Calculated properties

r2SCAN+rVV10 run on clean TiN(100) surface with an adsorbed Sn_6 cluster, lowest flat-lying form finished: shortest Sn-Sn internuclear distance in the cluster = 3.13 Å, nearest-neighbor distance to a surface N atom = 2.28 Å, q_B(cluster) = -0.05 e, Hirshfeld net spin population N↑ − N↓ of the cluster = 0.0 μB, adhesion energy relative to the free cluster frozen in its supported geometry (positive = bound) = 6.57 eV